First-principles data

Within r2SCAN meta-GGA, Hf3Ni2Cu3 in P-62m, hexagonal is found to have an incompressibility of 147 GPa.

Within r2SCAN meta-GGA, Ag3(PF6)Cl2 in C2/m, monoclinic is found to have an incompressibility of 21 GPa.

Within r2SCAN meta-GGA, V5Ga4 in P63/mcm is found to have an incompressibility of 104 GPa.

La6P3Se2S in C2/m, monoclinic was studied in r2SCAN+rVV10, where its incompressibility equals 78 GPa.

ordered Sr3As1.5P0.5 in P21/c, monoclinic was studied in r2SCAN+rVV10, where its incompressibility equals 36 GPa.

La2PdAs2 in P63/mmc, hexagonal was studied in r2SCAN+rVV10, where its incompressibility equals 89 GPa.

Within r2SCAN+rVV10, Pd5SbSe2 in I4/mmm is found to have an incompressibility of 48 GPa.

Y2Co(SO4)2(TeO3)2 in P-1, triclinic was studied in r2SCAN+U, where its incompressibility equals 36 GPa.

Within r2SCAN meta-GGA, Ca5LaMg4 in P4/mmm, tetragonal is found to have an incompressibility of 24 GPa.

Within r2SCAN meta-GGA, Nb5SiAs2 in I4/mcm is found to have an incompressibility of 198 GPa.

Within r2SCAN+rVV10, Ca2LaInTe4 in P2/m, monoclinic is found to have an incompressibility of 39 GPa.

Within r2SCAN meta-GGA, HfCu2 in P6/mmm, hexagonal is found to have an incompressibility of 141 GPa.